At the mBEEF level, Ir3Zn (Cmmm, #65) shows a density of states within about 0.2 eV of the Fermi level of 0.790 states/eV per atom and a mean Fermi velocity of 4.849 10⁵ m/s.
At the r2SCAN meta-GGA level, HfAg5 (P-62m, #189) shows a density of states within about 0.2 eV of the Fermi level of 0.608 states/eV per atom, a Drude plasma energy (mean over directions) of 4.982 eV, a Drude plasma energy (in the basal plane) of 5.005 eV, a Drude plasma energy (along c) of 4.937 eV, a resistivity times mean free path, ρλ (mean over directions) of 11.06 10⁻¹⁶ Ω m² and a resistivity times mean free path, ρλ (in the basal plane) of 11.48 10⁻¹⁶ Ω m².
At the r2SCAN meta-GGA level, Mo4Pt3Cu (Cmm2, #35) (lattice fixed to that of Mo4Pt3Ag) shows a density of states within about 0.2 eV of the Fermi level of 0.647 states/eV per atom.
At the DFT (PBEsol) level, CaCo2Si2N (I4/mmm, #139) shows a density of states within about 0.2 eV of the Fermi level of 0.607 states/eV per atom, a shear modulus (Hill average) of 58.76 GPa, a Young's modulus (Hill average) of 156.6 GPa, an elastic constant C11 of 181.5 GPa, an elastic constant C12 of 127.8 GPa and an elastic constant C13 of 123.0 GPa.
At the DFT (PBEsol) level, ε-TaN (P-62m, #189) (under an applied pressure of 6 GPa) shows a density of states within about 0.2 eV of the Fermi level of 0.095 states/eV per atom.
At the vdW-DF3-opt1 level, TaF4 (I4/mmm, #139) (biaxial ε∥ = -1%, (001) plane) shows a density of states within about 0.2 eV of the Fermi level of 0.576 states/eV per atom, an energy relative to the unstrained cell of 2.934 meV/atom and a mean in-plane stress, positive in tension of -3.732 GPa.
At the GAM level, CaCu2Zn3 (P6/mmm, #191) shows a density of states within about 0.2 eV of the Fermi level of 0.438 states/eV per atom.
According to PBEsol+SOC, SbRh3 (Pm-3m) (+1.2% biaxial strain in the (001) plane) has a density of states within about 0.2 eV of the Fermi level of 0.624 states/eV per atom, a mean Fermi velocity of 3.077 10⁵ m/s, an energy relative to the unstrained cell of 4.197 meV/atom and a mean in-plane stress, positive in tension of 3.697 GPa.
According to HSE06 hybrid DFT, RhNi4Al5 (P4/mmm) has a density of states within about 0.2 eV of the Fermi level of 0.287 states/eV per atom.
According to HSE06 hybrid DFT, CoCuAl (I4mm, #107) has a density of states within about 0.2 eV of the Fermi level of 0.279 states/eV per atom and a mean Fermi velocity of 7.151 10⁵ m/s.
At the WC level, La2CuGeAl6 (P4mm, #99) shows a density of states within about 0.2 eV of the Fermi level of 0.434 states/eV per atom.
At the r2SCAN meta-GGA level, AuPt2Zn (I-4m2, #119) (biaxial ε∥ = -3%, (001) plane) shows a density of states within about 0.2 eV of the Fermi level of 0.644 states/eV per atom, a mean Fermi velocity of 4.359 10⁵ m/s, an energy relative to the unstrained cell of 13.95 meV/atom and a mean in-plane stress, positive in tension of -4.944 GPa.